Simulation summary

[r²SCAN+rVV10] IrSi (space group P2₁/c, monoclinic), (100) facet, 12.6 Å slab: electronic density of states near the Fermi level (within about 0.2 eV) = 0.374 states/eV per atom
[HSE06 hybrid DFT] MgSc2Hf (space group P4/mmm), (110) surface, 11.3 Å film: work function Φ = 3.30 eV
[DD-r²SCANH] α-cristobalite SiO₂ (space group P4₁2₁2, tetragonal), neutral native silicon interstitial, 24-atom supercell: computed E_LUMO − E_HOMO = 4.726 eV
[r2SCAN meta-GGA] FeCo₂NiB₄ (space group Pm, monoclinic), aluminum atom occupying an iron lattice site, 1 out of 4: ΔE_sub = 0.87 eV
[r²SCAN0] Ga₆AlN₇ (space group Cm, monoclinic): computed largest gap near EF = 4.347 eV, computed E_LUMO − E_HOMO = 4.347 eV
[rVV10] ordered Hf₀.₇₅Ti₀.₂₅SSe (space group P3̄m1, trigonal), neutral selenium vacancy (next to 3 Ti), 36-atom supercell: electronic density of states near the Fermi level (within about 0.4 eV) = 0.340 states/eV per atom
[rev-vdW-DF2] MnNi₃ (space group P6₃/mmc, hexagonal), (0001) facet, 8.1 Å slab: electronic density of states near the Fermi level (within about 0.2 eV) = 1.286 states/eV per atom, spin polarization near the Fermi level = -38.45 %, maximum site-projected spin moment = 3.574 μB
[EV93] orthorhombic LaGaO₃ (space group Pnma, orthorhombic), aluminum atom occupying a gallium lattice site, doped with 12.5% aluminum: computed largest gap near EF = 4.219 eV, computed E_LUMO − E_HOMO = 4.219 eV; vs experiment: undoped LaGaO3 (orthorhombic perovskite, Pnma): band gap = 4.4 eV
[MACE-MPA-0 (machine-learned potential)] Y₈O₃N₃ (space group C222, orthorhombic): volume per atom = 16.7 Å3/atom
[HSE06 hybrid DFT] TiPtPd (space group Pnma), neutral Pd vacancy, 24-atom cell, from the pure elements (remark: doubtful: it includes the strain energy of another functional's geometry): formation enthalpy = 2.00 eV
[mBEEF] ScAgTe2O8 (space group Cmmm), (010) surface, 3.6 Å film: EA = 5.61 eV
[HSE06 hybrid DFT] CaCuO2 (space group P4/mmm), Na substituting for Cu, 1 in 8: electronic density of states near the Fermi level (within about 0.4 eV) = 0.099 states/eV per atom
[HSE06 hybrid DFT] Sn2Ge2STe3 (space group Pm), neutral S-on-Te antisite (next to 2 Ge and 1 Sn), 32-atom cell, from the pure elements (remark: doubtful: it includes the strain energy of another functional's geometry): formation enthalpy = -0.17 eV
[r2SCAN meta-GGA] Co4Pt4Ni (space group I4/mmm) (remark: doubtful: it includes the strain energy of another functional's geometry): formation energy from the elements = -0.08 eV per atom
[WC] Cs₄RuO₄ (space group I4/m, tetragonal), (100) facet, 17.0 Å slab (remark: not the ground state): net spin moment = 0.22 Bohr magnetons per atom
[SevenNet-0+D3(BJ) (machine-learned potential)] ordered W₀.₅Mo₀.₅S₁.₅Se₀.₅ (space group Imm2, orthorhombic), neutral molybdenum vacancy (site 2 of 2), 24-atom supercell, elemental reference states: formation enthalpy = 5.67 eV
[DFT (PBEsol)] RuIr3Pt2Ni2Si8 (space group Cm): formation energy from the elements = -0.61 eV per atom
[HSE06 hybrid DFT] BaWN3 (space group C2/m): computed smallest valence-to-conduction band gap at the same k-point = 2.196 eV
[r2SCAN meta-GGA] Pd₃AsSe (space group C2/m, monoclinic), (001) facet, 12.8 Å slab: electronic density of states near the Fermi level (within about 0.2 eV) = 0.587 states/eV per atom
[PET-OMat-S (machine-learned potential)] Cu₅Se₂O (space group P2₁/m, monoclinic), sulfur atom occupying a selenium lattice site, 1 out of 8: ΔE_sub = -0.14 eV
[optB88-vdW] MgRu₂Ge₂ (space group P4/mbm, tetragonal), neutral ruthenium on the magnesium site, 30-atom supercell, elemental reference states (remark: doubtful: it includes the strain energy of another functional's geometry): formation enthalpy = 0.17 eV
[HSE06 hybrid DFT] CoTeO₃ (space group Pnma, orthorhombic), (100) facet, 12.0 Å slab (remark: not the ground state): surface energy σ = 0.44 J m⁻²
[r2SCAN meta-GGA] VRhAs (space group Pnma, orthorhombic), (100) facet, 6.0 Å slab (remark: doubtful: this method may have relaxed the cell to another structure than the given one): work function Φ = 4.08 eV
[r²SCAN+D3(BJ)] ordered TiS₀.₅Te₁.₅ (space group Pm, monoclinic), sheet, 2 ML: cleavage energy = 0.40 J m⁻²